First-principles data

1. Hg<sub>3</sub>STe<sub>2</sub> (Imm2): r2SCAN mass per unit volume 7.641 g/cm3, lattice parameter a 4.515 Å, cell parameter along the c axis 6.311 Å, average distance from the Hg site to its 4 nearest neighbors 2.761 Å
2. MoPdTe4 (Cm): r²SCAN+rVV10 mass per unit volume 7.800 g/cm3, mean nearest-neighbor separation 2.679 Å, lattice parameter a 13.84 Å, b lattice parameter 3.734 Å, cell parameter along the c axis 6.504 Å, angle β between the conventional lattice vectors a and c 115.5 deg